First-principles data

According to TM, the ZrMoO4 (110) surface in I4_1/amd (3.5 Å film) (remark: doubtful: it includes the strain energy of another functional's geometry) has a surface formation energy of 1.24 J/m².